amorphous InGaZnO4 quenched at 270 K/ps, O atom (bonded to 3 In and 1 Ga at 1.90 to 2.46 Å), pristine, quenched model 6 | r²SCAN (remark: such values missed their lab check; a learned potential made the glass) | ¹⁷O QCC (C_Q) 2.21 MHz | asymmetry η_Q of the quadrupole coupling tensor 0.23
amorphous ternary oxide containing indium and zinc in a mole ratio of 1 to 5, O atom (bonded to 3 In and 1 Zn; 3.51 Å from the defect) at an O vacancy (charge 0; the missing O was bonded to 1 In and 3 Zn; nearest metals Zn at 1.6 Å, Zn at 1.7 Å, In at 2.2 Å, Zn at 2.6 Å and Zn at 3.1 Å) | LAK on r2SCAN geometries (remark: such values missed their lab check; a learned potential made the glass) | ¹⁷O QCC (C_Q) 2.99 MHz
amorphous ternary oxide containing indium and zinc in a mole ratio of 2 to 1, O atom (bonded to 2 In and 1 Zn; 3.02 Å from the defect) at an O vacancy holding two H (charge 0; as two H on metals; the missing O was bonded to 4 In; nearest metals In at 2.1 Å, In at 2.2 Å, In at 2.7 Å, In at 3.0 Å and In at 3.5 Å) | LAK on r2SCAN geometries (remark: such values missed their lab check; a learned potential made the glass; the structure isn't a minimum in HSE06) | ¹⁷O QCC (C_Q) 4.55 MHz
amorphous In-Ga-Zn oxide (In:Ga:Zn = 1:3:2), O atom (bonded to 2 Ga and 1 Zn; 2.35 Å from the defect) at interstitial H (charge +1; as a hydroxyl; nearest metals Ga at 2.4 Å, Zn at 2.5 Å, Zn at 2.8 Å, Zn at 2.9 Å and Zn at 2.9 Å) | HSE06 on r2SCAN geometries (remark: such values missed their lab check; a learned potential made the glass) | ¹⁷O QCC (C_Q) 4.49 MHz
amorphous Ga-Zn oxide (Ga:Zn = 1:5), O atom (bonded to 2 Ga and 1 Zn at 1.83 to 1.97 Å), defect-free, quenched sample 2 | LAK on r2SCAN geometries (remark: such values missed their lab check; a learned potential made the glass) | ¹⁷O QCC (C_Q) 4.98 MHz
amorphous In-Ga-Zn oxide (In:Ga:Zn = 1:3:6), O atom (bonded to 1 Ga and 2 Zn at 1.83 to 1.96 Å), defect-free, quenched sample 1 | r2SCAN with semicore states (remark: such values missed their lab check; a learned potential made the glass) | ¹⁷O QCC (C_Q) 5.65 MHz
amorphous multicomponent oxide with In, Ga and Zn cations in a mole ratio of 4:2:3, O atom (bonded to 2 In and 2 Zn at 2.02 to 2.21 Å), pristine, quenched model 3 | r2SCAN with semicore states (remark: such values missed their lab check; a learned potential made the glass) | ¹⁷O QCC (C_Q) 1.58 MHz
amorphous In-Ga-Zn oxide (In:Ga:Zn = 5:1:6), O atom (bonded to 3 In and 1 Zn; 3.55 Å from the defect) at an O vacancy (charge +2; the missing O was bonded to 2 In and 1 Zn; nearest metals Zn at 2.1 Å, In at 2.4 Å, In at 2.4 Å, Zn at 3.0 Å and In at 3.3 Å) | r²SCAN (remark: such values missed their lab check; a learned potential made the glass; includes a lasting rearrangement of the glass) | ¹⁷O QCC (C_Q) -2.03 MHz | asymmetry η_Q of the quadrupole coupling tensor 0.79
amorphous multicomponent oxide with In, Ga and Zn cations in a mole ratio of 1:1:4, O atom (bonded to 1 In, 1 Ga and 1 Zn; 3.76 Å from the defect) at an O vacancy holding one H (charge +1; as H on metal; the missing O was bonded to 1 Ga and 2 Zn; nearest metals Ga at 1.7 Å, Zn at 1.9 Å, Zn at 2.9 Å, Ga at 3.4 Å and Zn at 3.4 Å) | r²SCAN (remark: such values missed their lab check; a learned potential made the glass) | ¹⁷O QCC (C_Q) 5.13 MHz | asymmetry η_Q of the quadrupole coupling tensor 0.40
amorphous In-Zn oxide (In:Zn = 1:3), O atom (bonded to 2 In and 2 Zn; 2.56 Å from the defect) at an O vacancy (charge +2; the missing O was bonded to 1 In and 3 Zn; nearest metals Zn at 1.9 Å, In at 2.6 Å, Zn at 2.7 Å, Zn at 2.7 Å and Zn at 3.1 Å) | r²SCAN (remark: such values missed their lab check; a learned potential made the glass; the sign means little, as η is near 1) | ¹⁷O QCC (C_Q) -2.45 MHz | asymmetry η_Q of the quadrupole coupling tensor 0.99
amorphous multicomponent oxide with In, Ga and Zn cations in a mole ratio of 2:2:1, O atom (bonded to 3 In; 3.27 Å from the defect) at interstitial H (charge -1; as a hydroxyl; nearest metals Zn at 2.4 Å, In at 2.7 Å, In at 2.8 Å, Ga at 2.9 Å and In at 3.1 Å) | LAK on r2SCAN geometries (remark: such values missed their lab check; a learned potential made the glass; metals trap two of the electrons, and in HSE06 such forms are almost never as stable as charge +1) | ¹⁷O QCC (C_Q) 3.85 MHz
amorphous ternary oxide containing indium and gallium in a mole ratio of 3 to 1, O atom (bonded to 3 In; to 4 In without the defect; 2.81 Å from the defect) at an O vacancy (charge +2; the missing O was bonded to 3 In; nearest metals In at 2.2 Å, In at 2.3 Å, In at 2.3 Å, In at 3.6 Å and In at 3.6 Å) | HSE06 on r2SCAN geometries (remark: such values missed their lab check; a learned potential made the glass; the sign means little, as η is near 1) | ¹⁷O QCC (C_Q) 4.08 MHz
In2O3 with an amorphous structure, O atom (bonded to 4 In; 3.32 Å from the defect) at an O vacancy holding one H (charge +1; as H on metal; the missing O was bonded to 4 In; nearest metals In at 2.0 Å, In at 2.1 Å, In at 2.4 Å, In at 2.4 Å and In at 3.7 Å) | LAK on r2SCAN geometries (remark: such values missed their lab check; a learned potential made the glass) | ¹⁷O QCC (C_Q) -1.17 MHz
amorphous multicomponent oxide with In, Ga and Zn cations in a mole ratio of 1:1:2, O atom (bonded to 1 In, 1 Ga and 2 Zn; to 1 In and 3 Zn without the defect; 2.66 Å from the defect) at interstitial H (charge -1; as H on metal; nearest metals Zn at 1.7 Å, Zn at 1.7 Å, Ga at 2.5 Å, Zn at 3.0 Å and Ga at 3.2 Å) | r²SCAN (remark: such values missed their lab check; a learned potential made the glass; usually not the lowest form at this charge) | ¹⁷O QCC (C_Q) -2.97 MHz | asymmetry η_Q of the quadrupole coupling tensor 0.43
amorphous multicomponent oxide with In, Ga and Zn cations in a mole ratio of 2:1:1, O atom (bonded to 1 In, 1 Ga and 1 Zn; 2.62 Å from the defect) at an O vacancy holding two H (charge 0; as two H on metals; the missing O was bonded to 2 Ga and 1 Zn; nearest metals Ga at 1.9 Å, Zn at 1.9 Å, Ga at 2.2 Å, Ga at 2.8 Å and In at 3.6 Å) | LAK on r2SCAN geometries (remark: such values missed their lab check; a learned potential made the glass; includes a lasting rearrangement of the glass) | ¹⁷O QCC (C_Q) 4.82 MHz
amorphous multicomponent oxide with In, Ga and Zn cations in a mole ratio of 10:1:1, O atom (neighbours In at 2.07 Å (which has 5 O), In at 2.19 Å (5 O), In at 2.29 Å (5 O), In at 2.43 Å (6 O); 3.05 Å from the defect) at an O vacancy holding one H (charge -1; as H on metal; the missing O was bonded to 4 In; nearest metals In at 1.7 Å, In at 1.9 Å, In at 2.2 Å, In at 3.1 Å and In at 3.7 Å) | LAK on r2SCAN geometries (remark: such values missed their lab check; a learned potential made the glass; it may ionize in a larger cell; metals trap two of the electrons, and in HSE06 such forms are almost never as stable as charge +1) | ¹⁷O QCC (C_Q) 2.62 MHz | asymmetry η_Q of the quadrupole coupling tensor 0.66
amorphous ternary oxide containing indium and gallium in a mole ratio of 1 to 1, O atom (bonded to 1 In and 2 Ga; 2.89 Å from the defect) at an O vacancy holding one H (charge +1; as H on metal; the missing O was bonded to 3 In and 1 Ga; nearest metals Ga at 1.8 Å, In at 2.3 Å, In at 2.4 Å, Ga at 3.2 Å and In at 3.3 Å) | LAK on r2SCAN geometries (remark: such values missed their lab check; a learned potential made the glass) | ¹⁷O QCC (C_Q) 3.32 MHz
amorphous multicomponent oxide with In, Ga and Zn cations in a mole ratio of 1:4:1, O atom (neighbours Ga at 1.83 Å (which has 4 O), Zn at 1.95 Å (4 O), Ga at 1.96 Å (3 O); 2.96 Å from the defect) at an O vacancy holding one H (charge -1; as H on metal; the missing O was bonded to 1 In and 2 Ga; nearest metals Ga at 1.5 Å, In at 1.6 Å, Ga at 2.3 Å, Ga at 3.3 Å and Zn at 3.6 Å) | LAK on r2SCAN geometries (remark: such values missed their lab check; a learned potential made the glass; metals trap two of the electrons, and in HSE06 such forms are almost never as stable as charge +1) | ¹⁷O QCC (C_Q) 5.90 MHz | asymmetry η_Q of the quadrupole coupling tensor 0.50
amorphous ternary oxide containing indium and gallium in a mole ratio of 2 to 1, O atom (bonded to 2 In and 1 Ga; 2.82 Å from the defect) at an O vacancy holding one H (charge +1; as H on metal; the missing O was bonded to 2 In and 1 Ga; nearest metals Ga at 1.9 Å, In at 2.0 Å, In at 2.1 Å, Ga at 3.4 Å and In at 3.6 Å) | LAK on r2SCAN geometries (remark: such values missed their lab check; a learned potential made the glass) | ¹⁷O QCC (C_Q) 2.95 MHz
amorphous multicomponent oxide with In, Ga and Zn cations in a mole ratio of 4:1:1, O atom (bonded to 3 In and 1 Zn; 3.56 Å from the defect) at interstitial H (charge -1; as a hydroxyl; nearest metals In at 2.5 Å, Zn at 2.6 Å, In at 2.7 Å, In at 2.7 Å and In at 3.0 Å) | HSE06 on r2SCAN geometries (remark: such values missed their lab check; a learned potential made the glass; it may ionize in a larger cell; metals trap two of the electrons, and in HSE06 such forms are almost never as stable as charge +1) | ¹⁷O QCC (C_Q) -1.24 MHz
amorphous multicomponent oxide with In, Ga and Zn cations in a mole ratio of 2:1:3, O atom (bonded to 1 In and 3 Zn; 3.55 Å from the defect) at interstitial H (charge +1; as a hydroxyl; nearest metals Zn at 2.3 Å, Zn at 2.4 Å, Ga at 2.5 Å, In at 2.9 Å and In at 2.9 Å) | r²SCAN (remark: such values missed their lab check; a learned potential made the glass) | ¹⁷O QCC (C_Q) 1.47 MHz | asymmetry η_Q of the quadrupole coupling tensor 0.35
amorphous ternary oxide containing indium and zinc in a mole ratio of 1 to 1, O atom (bonded to 4 In; 2.54 Å from the defect) at an O vacancy holding two H (charge 0; as two H on metals; the missing O was bonded to 4 In; nearest metals In at 2.1 Å, In at 2.1 Å, In at 2.3 Å, In at 2.5 Å and In at 3.5 Å) | r²SCAN (remark: such values missed their lab check; a learned potential made the glass; includes a lasting rearrangement of the glass; the sign means little, as η is near 1) | ¹⁷O QCC (C_Q) 2.17 MHz | asymmetry η_Q of the quadrupole coupling tensor 0.92
amorphous multicomponent oxide with In, Ga and Zn cations in a mole ratio of 3:1:2, O atom (bonded to 3 In and 1 Ga; 3.34 Å from the defect) at an O vacancy holding two H (charge +2; as one H on metal and a hydroxyl; the missing O was bonded to 2 In, 1 Ga and 1 Zn; nearest metals In at 2.0 Å, In at 2.2 Å, Ga at 2.2 Å, Zn at 2.9 Å and Ga at 3.4 Å) | HSE06 on r2SCAN geometries (remark: such values missed their lab check; a learned potential made the glass; the sign means little, as η is near 1) | ¹⁷O QCC (C_Q) -3.57 MHz
amorphous ternary oxide containing indium and gallium in a mole ratio of 1 to 5, O atom (bonded to 2 In and 1 Ga; 3.69 Å from the defect) at an O vacancy (charge +2; the missing O was bonded to 1 In and 3 Ga; nearest metals In at 2.0 Å, Ga at 2.2 Å, Ga at 2.4 Å, Ga at 2.8 Å and Ga at 3.3 Å) | LAK on r2SCAN geometries (remark: such values missed their lab check; a learned potential made the glass; includes a lasting rearrangement of the glass) | ¹⁷O QCC (C_Q) 3.65 MHz
amorphous In-Ga-Zn oxide (In:Ga:Zn = 2:1:2), O atom (bonded to 3 In; to 3 In and 1 Ga without the defect; 3.58 Å from the defect) at an O vacancy (charge +2; the missing O was bonded to 2 In, 1 Ga and 1 Zn; nearest metals Zn at 1.9 Å, Ga at 2.0 Å, In at 2.4 Å, In at 2.6 Å and Ga at 3.3 Å) | LAK on r2SCAN geometries (remark: such values missed their lab check; a learned potential made the glass) | ¹⁷O QCC (C_Q) 2.48 MHz
Ga2O3 with an amorphous structure, O atom (bonded to 3 Ga; 2.24 Å from the defect) at an O vacancy holding two H (charge 0; as two H on metals; the missing O was bonded to 3 Ga; nearest metals Ga at 1.7 Å, Ga at 1.9 Å, Ga at 2.1 Å, Ga at 2.9 Å and Ga at 3.2 Å) | LAK on r2SCAN geometries (remark: such values missed their lab check; a learned potential made the glass) | ¹⁷O QCC (C_Q) 6.28 MHz
amorphous multicomponent oxide with In, Ga and Zn cations in a mole ratio of 1:2:1, O atom (bonded to 1 In, 2 Ga and 1 Zn at 1.96 to 2.17 Å), pristine, quenched model 1 | r²SCAN (remark: such values missed their lab check; a learned potential made the glass) | ¹⁷O QCC (C_Q) 1.73 MHz | asymmetry η_Q of the quadrupole coupling tensor 0.18
amorphous ternary oxide containing gallium and zinc in a mole ratio of 1 to 1, O atom (bonded to 2 Ga and 1 Zn at 1.82 to 1.98 Å) (the lower in coupling of 2 such), pristine, quenched model 2 | HSE06 on r2SCAN geometries (remark: such values missed their lab check; a learned potential made the glass) | ¹⁷O QCC (C_Q) 4.58 MHz